With r²SCAN, we obtain for AlCo2Y2 (No. 15) a second-order elastic constant C44 of 29.1 GPa, a second-order elastic constant C55 of 37.3 GPa, a second-order elastic constant C66 of 38.6 GPa, a second-order elastic constant C15 of -12.7 GPa, a second-order elastic constant C25 of -2.9 GPa and a second-order elastic constant C35 of -1.6 GPa. With r²SCAN, we obtain for BLaPdPt3 (No. 191) a second-order elastic constant C11 of 290 GPa, a second-order elastic constant C12 of 126 GPa, a second-order elastic constant C13 of 114 GPa, a second-order elastic constant C33 of 292 GPa and a second-order elastic constant C44 of 48.9 GPa. With r²SCAN, we obtain for AgLa2OP2 (No. 12) a second-order elastic constant C46 of -12.1 GPa. With r²SCAN, we obtain for GePd3Sc4 (No. 166) a second-order elastic constant C11 of 164 GPa, a second-order elastic constant C12 of 94.1 GPa, a second-order elastic constant C13 of 85.1 GPa, a second-order elastic constant C33 of 156 GPa, a second-order elastic constant C44 of 30.7 GPa and a second-order elastic constant C14 of -11.1 GPa. Calculations on S6Ta2V (No. 12) with r2SCAN+rVV10 yield a second-order elastic constant C46 of 26.6 GPa. Calculations on ZrTiIr2Sb2 (Pm) with r²SCAN yield a second-order elastic constant C44 of 76.1 GPa, a second-order elastic constant C55 of 76.9 GPa, a second-order elastic constant C66 of 68.5 GPa, a second-order elastic constant C15 of 0.1 GPa, a second-order elastic constant C25 of -0.1 GPa and a second-order elastic constant C35 of -0.2 GPa. With r²SCAN, we obtain for AuC2GaV4 (No. 187) a second-order elastic constant C11 of 360 GPa, a second-order elastic constant C12 of 104 GPa, a second-order elastic constant C13 of 129 GPa, a second-order elastic constant C33 of 341 GPa and a second-order elastic constant C44 of 104 GPa. With r²SCAN, we obtain for La2Ni3Cu (Fmmm) a second-order elastic constant C11 of 102 GPa, a second-order elastic constant C12 of 62.7 GPa, a second-order elastic constant C13 of 62.5 GPa, a second-order elastic constant C22 of 130 GPa, a second-order elastic constant C23 of 92.1 GPa and a second-order elastic constant C33 of 131 GPa. Calculations on Ba3SSe2 (No. 71) with r2SCAN+rVV10 yield a second-order elastic constant C11 of 73.5 GPa, a second-order elastic constant C12 of 14.5 GPa, a second-order elastic constant C13 of 39.6 GPa, a second-order elastic constant C22 of 98.0 GPa, a second-order elastic constant C23 of 14.4 GPa and a second-order elastic constant C33 of 73.5 GPa. With r²SCAN, we obtain for CuP2Si (No. 122) a second-order elastic constant C11 of 108 GPa, a second-order elastic constant C12 of 108 GPa, a second-order elastic constant C13 of 86.4 GPa, a second-order elastic constant C33 of 140 GPa, a second-order elastic constant C44 of 28.4 GPa and a second-order elastic constant C66 of 57.3 GPa. With r2SCAN+rVV10, we obtain for C4H8N4 (No. 14) a second-order elastic constant C46 of 0.3 GPa. With r2SCAN+U, we obtain for AgNi(O2)2 (P-1) a second-order elastic constant C11 of 241 GPa, a second-order elastic constant C12 of 109 GPa, a second-order elastic constant C13 of 82.3 GPa, a second-order elastic constant C22 of 233 GPa, a second-order elastic constant C23 of 86.2 GPa and a second-order elastic constant C33 of 167 GPa. With r²SCAN, we obtain for TlCeP2S6 (P21/c) a second-order elastic constant C44 of 20.7 GPa, a second-order elastic constant C55 of 10.2 GPa, a second-order elastic constant C66 of 8.4 GPa, a second-order elastic constant C15 of -1.4 GPa, a second-order elastic constant C25 of -3.5 GPa and a second-order elastic constant C35 of -4.2 GPa. Calculations on Au2Bi5Sr5 (No. 12) with r2SCAN+rVV10 yield a second-order elastic constant C46 of -3.1 GPa. Calculations on Lu2O5Ti (No. 15) with r²SCAN yield a second-order elastic constant C46 of 14.2 GPa. With r²SCAN, we obtain for In3IrMg3Pt2 (No. 189) a second-order elastic constant C11 of 176 GPa, a second-order elastic constant C12 of 108 GPa, a second-order elastic constant C13 of 93.2 GPa, a second-order elastic constant C33 of 67.9 GPa and a second-order elastic constant C44 of 49.2 GPa. Calculations on Ga3IrLa3Sn2 (No. 189) with r²SCAN yield a second-order elastic constant C11 of 85.9 GPa, a second-order elastic constant C12 of 45.1 GPa, a second-order elastic constant C13 of 43.0 GPa, a second-order elastic constant C33 of 137 GPa and a second-order elastic constant C44 of 57.5 GPa. With r²SCAN, we obtain for Mg5In2Sn (Immm) a second-order elastic constant C44 of 21.5 GPa, a second-order elastic constant C55 of 20.3 GPa and a second-order elastic constant C66 of 29.5 GPa. Calculations on IrO4Sn (No. 65) with r²SCAN yield a second-order elastic constant C44 of 65.5 GPa, a second-order elastic constant C55 of 84.5 GPa and a second-order elastic constant C66 of 29.9 GPa. With r²SCAN, we obtain for A-type O5SiTm2 a second-order elastic constant C46 of -19.2 GPa. Calculations on SrSeO3 (Pnma) with r²SCAN yield a second-order elastic constant C44 of 35.0 GPa, a second-order elastic constant C55 of 28.5 GPa and a second-order elastic constant C66 of 14.5 GPa. With r²SCAN, we obtain for Ga2Ir3Mg (No. 123) a second-order elastic constant C11 of 355 GPa, a second-order elastic constant C12 of 151 GPa, a second-order elastic constant C13 of 139 GPa, a second-order elastic constant C33 of 320 GPa, a second-order elastic constant C44 of 106 GPa and a second-order elastic constant C66 of 116 GPa. Calculations on Ca4FeO24Si8Zn3 (No. 1) with r2SCAN+U yield a second-order elastic constant C11 of 231 GPa, a second-order elastic constant C12 of 76.2 GPa, a second-order elastic constant C13 of 72.5 GPa, a second-order elastic constant C22 of 190 GPa, a second-order elastic constant C23 of 104 GPa and a second-order elastic constant C33 of 181 GPa. With r²SCAN, we obtain for AlCu3Ge4Sr2 (No. 115) a second-order elastic constant C11 of 129 GPa, a second-order elastic constant C12 of 38.2 GPa, a second-order elastic constant C13 of 61.6 GPa, a second-order elastic constant C33 of 124 GPa, a second-order elastic constant C44 of 52.3 GPa and a second-order elastic constant C66 of 43.2 GPa. With r²SCAN, we obtain for CRu2Si2Y2 (No. 12) a second-order elastic constant C46 of -4.9 GPa. Calculations on Lu3NbO7 (No. 2) with r²SCAN yield a second-order elastic constant C44 of 82.3 GPa, a second-order elastic constant C55 of 90.1 GPa, a second-order elastic constant C66 of 96.5 GPa, a second-order elastic constant C14 of 5.7 GPa, a second-order elastic constant C15 of -5.4 GPa and a second-order elastic constant C16 of 1.3 GPa. With r2SCAN+rVV10, we obtain for S4SbTa (No. 10) a second-order elastic constant C11 of 150 GPa, a second-order elastic constant C12 of 23.5 GPa, a second-order elastic constant C13 of 9.7 GPa, a second-order elastic constant C22 of 119 GPa, a second-order elastic constant C23 of 7.7 GPa and a second-order elastic constant C33 of 32.4 GPa. With r²SCAN, we obtain for La2Cr2Si2N (C2/m) a second-order elastic constant C46 of 5.3 GPa. Calculations on AsBrCsF3 (No. 2) with r²SCAN yield a second-order elastic constant C24 of -0.2 GPa, a second-order elastic constant C25 of 0.1 GPa, a second-order elastic constant C26 of -0.9 GPa, a second-order elastic constant C34 of -4.2 GPa, a second-order elastic constant C35 of 0.3 GPa and a second-order elastic constant C36 of -2.8 GPa. With r²SCAN, we obtain for AgGa2InLa (No. 119) a second-order elastic constant C11 of 131 GPa, a second-order elastic constant C12 of 41.8 GPa, a second-order elastic constant C13 of 52.7 GPa, a second-order elastic constant C33 of 136 GPa, a second-order elastic constant C44 of 57.5 GPa and a second-order elastic constant C66 of 42.2 GPa. Calculations on O6SrTa2 (No. 162) with r²SCAN yield a second-order elastic constant C11 of 253 GPa, a second-order elastic constant C12 of 132 GPa, a second-order elastic constant C13 of 54.9 GPa, a second-order elastic constant C33 of 100 GPa, a second-order elastic constant C44 of 38.6 GPa and a second-order elastic constant C15 of 17.0 GPa. Calculations on CrIr2Zn2 (I4/mmm) with r²SCAN yield a second-order elastic constant C11 of 274 GPa, a second-order elastic constant C12 of 150 GPa, a second-order elastic constant C13 of 173 GPa, a second-order elastic constant C33 of 214 GPa, a second-order elastic constant C44 of 148 GPa and a second-order elastic constant C66 of 147 GPa.